bilayer of a-Al2O3 on top of a-In3GaZn2O8, O atom (bonded to 1 H at 0.97 Å and 3 Al at 1.91 to 1.99 Å; bonded to the added H; 4.6 Å into the amorphous Al2O3 from the interface) at interstitial H (charge +1; 3.6 Å into the amorphous Al2O3 from the interface) in a stack by PBEsol ΔSCF on HSE06 geometries (remark: atoms' shifts narrowly missed their lab check; one small model of the interface; includes a wider rearrangement of the stack) => core-level shift (CLS) of O 1s from its mean binding energy inside the pristine (defect-free) amorphous Al2O3 2.16 eV, O 1s initial-state shift with respect to the average binding energy in the interior of the amorphous Al2O3 without the defect 1.73 eV, core-hole screening part of the oxygen 1s XPS peak shift from the mean position inside the defect-free amorphous Al2O3 layer 0.43 eV
amorphous In-Ga-Zn oxide (In:Ga:Zn = 2:1:2), O atom (of a hydroxyl; neighbours Zn at 2.07 Å (which has 3 O), In at 2.24 Å (6 O), Zn at 2.25 Å (5 O); H at 0.966 Å; 0.97 Å from the defect) at interstitial H (charge -1; as a hydroxyl; nearest metals Zn at 2.6 Å, Zn at 2.7 Å, In at 2.7 Å, Ga at 3.0 Å and Zn at 3.2 Å) by HSE06 ΔSCF on r²SCAN geometries (remark: a learned potential made the glass; it may ionize in a larger cell; metals trap two of the electrons, and in HSE06 such forms are almost never as stable as charge +1; includes a lasting rearrangement of the glass; without the cell's charged background, about 0.2 eV higher per unit of positive charge) => XPS chemical shift ΔE_b of the O 1s level relative to its mean in the defect-free film 1.30 eV
amorphous In-Ga-Zn-O (In:Ga:Zn = 10:1:1), O atom (neighbours In at 2.14 Å (which has 5 O), In at 2.15 Å (5 O), In at 2.26 Å (6 O), In at 2.40 Å (5 O); 2.37 Å from the defect) at an O vacancy (charge +2; the missing O was bonded to 4 In; nearest metals In at 2.1 Å, In at 2.2 Å, In at 2.5 Å, In at 2.6 Å and Zn at 3.4 Å) by LAK ΔSCF on r²SCAN geometries (remark: not checked against measurements; a learned potential made the glass; without the cell's charged background, about 0.2 eV higher per unit of positive charge) => XPS chemical shift ΔE_b of the O 1s level relative to its mean in the defect-free film 0.21 eV
amorphous gallium zinc oxide with an atomic Ga:Zn ratio of 2:1, O atom (neighbours Ga at 1.81 Å (which has 4 O), Zn at 1.90 Å (4 O), Zn at 1.90 Å (4 O); 3.13 Å from the defect) at an O vacancy (charge +2; the missing O was bonded to 2 Ga and 2 Zn; nearest metals Ga at 2.1 Å, Zn at 2.2 Å, Ga at 2.4 Å, Ga at 3.5 Å and Zn at 3.5 Å) by HSE06 ΔSCF on r²SCAN geometries (remark: not checked against measurements; a learned potential made the glass; includes a lasting rearrangement of the glass; without the cell's charged background, about 0.2 eV higher per unit of positive charge) => XPS chemical shift ΔE_b of the O 1s level relative to its mean in the defect-free film -0.53 eV
hydroxylated monoclinic HfO2(-111), with 2.3 terminal OH and 2.3 bridging OH per nm², O atom (bonded to C and Hf; one of 2 alike) of intact adsorbed Hf(OtBu)4, coverage 0.57 per nm² by PBEsol ΔSCF on r²SCAN+rVV10 geometries (remark: not checked against measurements) => core-level O 1s binding-energy shift (relative to O bonded to C and Hf in gaseous Hf(OtBu)4) -0.74 eV
layer of (100)-oriented o-Hf0.5Zr0.5O2 with an amorphous SiO2 underlayer, O atom (bonded to 1 Al at 1.74 Å and 1 Zr at 1.89 Å with an angle of 127°; bonded to the added Al; 0.5 Å into the orthorhombic Hf0.5Zr0.5O2 from the interface) at an O vacancy with 2 Al in place of Hf and Zr beside it (charge 0; 1.1 Å into the orthorhombic Hf0.5Zr0.5O2 from the interface) in a stack by r²SCAN ΔSCF on HSE06 geometries (remark: atoms' shifts narrowly missed their lab check; one small model of the interface; the alloy is an ordered stand-in) => chemical shift of the O 1s line relative to its mean in defect-free orthorhombic Hf0.5Zr0.5O2 -0.78 eV
pristine hexagonal La2O3(0001), surface O atom (bonded to O and 4 La; 2.2 Å below the adsorbate-free surface's top heavy atom) beside reacted ClF3 (split into ClF (on La) and 2 × F (on La)), surface concentration Γ = 0.83 nm⁻² by HSE06 ΔSCF on r²SCAN+rVV10 geometries (remark: its lab check passed, but had no case like this; the substrate's O line converged slowly; other products may be lower; a little less sure, as it converged slowly) => O 1s core-level shift with respect to the substrate line 3.15 eV
α-cristobalite SiO2 (101) with silanol number α_OH = 4.9 nm⁻² (single silanols), O atom (in CH5O3Si; bonded to O and Si) of the adsorbed product of the step O-SiH2Me* + O3 → O-SiHMe(OOOH)* (earlier: SiH3Me binds at O-H and loses H as H2), surface concentration Γ = 0.61 nm⁻² by PBEsol ΔSCF on r²SCAN+rVV10 geometries (remark: not checked against measurements; the product may have lower forms) => O 1s core-level shift (CLS) from O bonded to O in the free O3 molecule -3.19 eV